First-principles data

Crystal  Space group  Case  Method  Integrated spin magnetization in the atom's Voronoi volume [electrons]
monoclinic HfO2  P21/c  S on O's site next to W on Hf's site, charge +1, spin 1/2, on the O site with 4 Hf at a mean 2.20 Å, about C1 symmetry, nucleus: Hf with 7 O at 2.05 to 2.24 Å, 3.42 Å from the atom with the most spin  r2SCAN on HSE06 geometries  0.007